DFT results

| Crystal | Space group | Case | Method | Remark | Result | experimental value |
|---|---|---|---|---|---|---|
| half-Heusler LiInSn | - | (110) face, 4.7 Å film | GGA-PBE | - | conduction band minimum below the vacuum level 3.12 eV | - |
| MgAl$_{3}$ | Cmmm, No. 65 | silicon on the aluminum site (next to 8 Al and 4 Mg), 1 in 24 | GGA-PBEsol | - | substitution energy 0.19 eV | - |
| corundum-type In$_{2}$O$_{3}$ | R-3c, No. 167 | (0001) face, 9.7 Å film | GGA-PBE | - | VBM depth below vacuum 6.42 eV | In2O3 (Ia-3): ionisation energy = 8.15 eV |
| WTiSe$_{2}$Te$_{2}$ | P3m1, No. 156 | neutral tungsten antisite on the titanium site, 24-atom cell, from the pure elements | rev-vdW-DF2 | - | defect formation enthalpy ΔH$_{f}$ 2.01 eV | - |
| Ge$_{2}$SnSiO$_{8}$ | P-1, No. 2 | - | MS2 | - | calculated bandgap 1.81 eV | - |
| HfSnZr$_{2}$S$_{8}$ | P2/m, No. 10 | - | PBE+D3(BJ) | - | volume per atom 22.1 A^3/atom | - |
| alpha-quartz GeO$_{2}$ | - | (0001) face, 9.5 Å film | GGA-PBE | - | conduction band minimum below the vacuum level 4.60 eV | - |
| Ti$_{2}$Pt$_{2}$SiGe | P-4m2, No. 115 | - | r2SCANh | - | calculated bandgap 1.71 eV | - |
| ZrTiTaN3 | P3m1 | V substituting for Ta, 1 in 4 | vdW-DF-C09 | doubtful: it includes the strain energy of another functional's geometry | substitution energy -0.10 eV | - |
| ordered W$_{0.5}$Mo$_{0.5}$N | P3m1, No. 156 | (11-20) face, 8.8 Å film | r²SCAN | - | surface energy per unit area 1.29 J m-2 | - |
| Nb$_{3}$VO$_{8}$ | C222, No. 21 | - | GGA-PBEsol | - | formation energy per atom -2.60 eV per atom | - |
| Ge$_{4}$Si$_{3}$C | R3m, No. 160 | (11-20) face, 7.5 Å film | r²SCAN | - | VBM depth below vacuum 4.90 eV | - |
| GaAl$_{2}$As$_{3}$ | Immm, No. 71 | (001) face, 11.2 Å film | LDA | - | surface energy per unit area 0.92 J m-2 | - |
| Cs$_{2}$TeBr$_{3}$Cl$_{3}$ | Fmm2, No. 42 | - | PET-OMAD-S (machine-learned potential) | - | isotropic shear modulus μ (Hill approximation) 5.61 GPa; isotropic Young's modulus in the Voigt–Reuss–Hill (VRH) scheme 14.34 GPa; highest zone-center phonon frequency of the computed cell 255.3 cm-1; mixing enthalpy with respect to Fm-3m Cs$_{2}$TeCl$_{6}$ and Fm-3m Cs$_{2}$TeBr$_{6}$ 3.170 meV/atom; VRH Poisson's ratio 0.279; polycrystalline longitudinal sound velocity 2.129 km s⁻¹ | - |
| Nb$_{2}$C | P-3m1, No. 164 | (10-10) face, 10.9 Å film | LDA | doubtful: it includes the strain energy of another functional's geometry | surface energy per unit area 3.44 J m-2 | - |
| CoNiB | Ima2, No. 46 | (010) face, 7.4 Å film | SevenNet-l3i5 (machine-learned potential) | - | surface energy per unit area 3.13 J m-2 | - |